We ran PBE0-D3(BJ) on the gas-phase reaction SiH3Br → SiH3 + Br and found that its Si-Br distance to the leaving ligand in the reactant is 2.217 Å, its total Wiberg-Mayer bond order to the leaving ligand is 0.96, its relaxed force constant of the bond that breaks is 234 N/m, its Bader charge on the leaving ligand in the reactant is -0.72 e and its electronic dissociation energy to unrelaxed fragments is 398 kJ/mol.